Within r²SCAN+rVV10, Y₃Te₂S (P3̄m1) is found to have a heat of formation of -1.8 eV/atom.

Within r2SCAN, tetragonal tungsten bronze Ba₃ZrNb₄O₁₅ is found to have a dE_g/dP of -48.7 meV/GPa, a calculated volume deformation potential of the band gap aV of 6.73 eV, a calculated hydrostatic deformation potential of the lowest direct gap (dE/d ln V) of 6.71 eV and a B of 138 GPa.

Y₅Zn₂ (C2/c) was studied in r2SCAN, where its magnetization M equals 0.1 Bohr magnetons per atom.

AlThSbO₆ (P312) was studied in r2SCAN, where its CBM effective mass equals 0.68 m_e.

Within r2SCAN, Mo₃FeNiN (P2₁3) is found to have a C11 of 387 GPa, a C12 of 211 GPa and a C44 of 142 GPa.

Within r²SCAN+rVV10, FrSn₅Cl₁₁ (C2/m) is found to have a nearest-neighbour Sn–Cl distance of 2.60 Å and a nearest-neighbour Fr–Cl distance of 3.55 Å.

CaZrTeO₆ (P312) was studied in HSE06, where its calculated electronic band gap equals 4.6 eV.

Within r2SCAN, Cs₂AgPbF₆ (Fm3̄m) is found to have an ε2 at 0.5 eV excluding the intraband (Drude) term of 0.02, an ε2 at 0.75 eV excluding the intraband (Drude) term of 1.7, an ε2 at 1 eV excluding the intraband (Drude) term of 9.0, an ε2 at 1.25 eV excluding the intraband (Drude) term of 4.6, an ε2 at 1.5 eV excluding the intraband (Drude) term of 0.02 and an ε2 at 2 eV excluding the intraband (Drude) term of 0.07.

CsCaTiBr₆ (C2) was studied in r²SCAN+U+rVV10, where its heat of formation equals -1.8 eV/atom.

Within r2SCAN, Mg₂Rh₄InSn (P4/mmm) is found to have a nearest-neighbour Mg–Rh distance of 2.71 Å, a nearest-neighbour Rh–Sn distance of 2.71 Å and a nearest-neighbour Rh–In distance of 2.74 Å.

ZrNi₅P₂ (Immm) was studied in r2SCAN, where its average QTAIM atomic volume of Zr equals 13.5 Å3, its average QTAIM atomic volume of Ni equals 11.2 Å3 and its average QTAIM atomic volume of P equals 13.7 Å3.

Within r2SCAN, CaLa₁₂Ni₆ (Im3̄) is found to have an orbital-resolved DOS at EF for Ca 3d (eV⁻¹ per Ca atom) of 0.86, an orbital-resolved DOS at EF for La 5d (eV⁻¹ per La atom) of 1.44, an orbital-resolved DOS at EF for La 4f (eV⁻¹ per La atom) of 0.13 and an orbital-resolved DOS at EF for Ni 3d (eV⁻¹ per Ni atom) of 0.34.